Calculated properties

| crystal | symmetry | system | theory | isotropic ¹⁴N hyperfine coupling a [MHz] | axial ¹⁴N hyperfine coupling b (A∥ = a + 2b) [MHz] | quadrupole coupling eQVzz/h of ¹⁴N [MHz] | net spin on the atom (in its Voronoi cell) [electrons] |
|---|---|---|---|---|---|---|---|
| β-silicon nitride | - | O(i) center, charge +1, spin 1/2, about C1 symmetry, nucleus: N with 3 Si at 1.75 Å, 2.72 Å from the atom with the most spin | DD-PBE0 on HSE06 geometries | 6.76 | 3.66 | -1.84 | 0.062 |
| GaN (gallium nitride) | - | V(Ga)–As(N) complex, charge -2, spin 1/2, about Cs symmetry, nucleus: N with 3 Ga at 1.87 to 1.88 Å, 2.77 Å from the atom with the most spin, mean of 3 alike | DD-PBE0 on HSE06 geometries | 21.2 | 5.91 | -1.61 | 0.119 |
| AlN (aluminum nitride) | - | Cl(N) center, charge -1, spin 1/2, about Cs symmetry, nucleus: N with 4 Al at 1.88 to 1.99 Å, 1.99 Å from the atom with the most spin, mean of 2 alike | DD-PBE0 on HSE06 geometries | 13.4 | 1.02 | -0.33 | 0.029 |
| Si2N2O (disilicon dinitride oxide) | Cmc21, No. 36 | V(O)–B(Si) complex, charge 0, spin 1/2, about C1 symmetry, nucleus: N with 3 Si at 1.71 to 1.74 Å, 1.74 Å from the atom with the most spin | DD-PBE0 on HSE06 geometries | 30.8 | 3.30 | -2.25 | 0.068 |